DFT results

According to GFN1-xTB (tight binding), ZrS3 (P21/m, no. 11) (remark: doubtful: it relaxed to a cell whose proportions differ from the given one's by over 8%) has a mean atomic volume of 18.9 Å^3/atom.
At the PBEsol level, B2 RhAl (biaxially strained by -1% in the (110) plane) shows a mean atomic volume of 13.0 Å^3/atom.
At the r2SCAN+rVV10 level, Ta4CoSi (I422) (+1.6% uniaxial strain along [110]) shows a mean atomic volume of 15.7 Å^3/atom.
According to GFN1-xTB (tight binding), Ga3BP4 (P-4m2, no. 115) (biaxially strained by +2.25% in the (001) plane) has a mean atomic volume of 20.3 Å^3/atom.
According to PET-OMat-S (machine-learned potential), ordered NbMo0.5W0.5 (Ama2, no. 40) has a mean atomic volume of 17.4 Å^3/atom.
At the vdW-DF3-opt1 level, Ag2TlBiCl6 (R3, no. 146) (biaxially strained by +1% in the (0001) plane) shows a mean atomic volume of 27.2 Å^3/atom.
According to SevenNet-0 (machine-learned potential), Nb2Ta3V (R-3m) has a mean atomic volume of 18.0 Å^3/atom.
At the vdW-DF3-opt1 level, AgCd2GaSe4 (I-42m, no. 121) shows a mean atomic volume of 26.4 Å^3/atom.